crystal; space group; case; theory; median mean free path Λ of thermal energy carriers [nm]; median group velocity vg of the heat carriers [km/s]; median lifetime of heat-carrying phonons [ps]
La3Ga3Al2SnO14; P321; at 300 K; DFT (r2SCAN); 1.5; 1.8; 1.0
GaTe; R3m; temperature: 600 K; r2SCAN+rVV10; 46; 1.8; 22
wurtzite GaAs; P63mc; at 300 K; DFT (r2SCAN); 150; 2.6; 47
Sr2ScGaS5; Cmc2_1; temperature: 300 K; DFT (r2SCAN); 22; 2.5; 9.0
Ba3AlAs3; Cmce; temperature: 300 K; r2SCAN+rVV10; 30; 1.8; 14
CrOF3; P41; at 300 K; r2SCAN+U; 5.7; 2.3; 2.4
ordered Ga0.5Al0.5F3; R-3; temperature: 300 K; DFT (r2SCAN); 24; 3.4; 6.3
BaSrMgAs2; Cmc2_1; temperature: 300 K; r2SCAN+rVV10; 32; 2.0; 13
PtCrSbO6; P4_2nm; temperature: 300 K; r2SCAN+U; 130; 3.6; 29
fcc Pd; -; temperature: 300 K; DFT (r2SCAN); 11; 2.1; 4.2
Mn2(HPO3)F2; Pnma; temperature: 600 K; r2SCAN+U; 9.9; 2.7; 3.5
AgPtIrO6; P-31c; temperature: 300 K; DFT (r2SCAN); 40; 2.3; 16
PtGaTaO6; P4_2nm; temperature: 600 K; DFT (r2SCAN); 40; 3.1; 10
CuInSe2; I-42m; temperature: 300 K; r2SCAN+rVV10; 19; 1.5; 13
BaGaAlS4; P4/nbm; temperature: 600 K; r2SCAN+rVV10; 7.9; 2.4; 3.9
CaB6O10; P2_1/c; temperature: 300 K; DFT (r2SCAN); 10; 2.4; 4.2